Computed values

trigonal GeBiSb3S7 (P3m1, #156) by DFT (r2SCAN) => mean electron effective mass 0.24 electron masses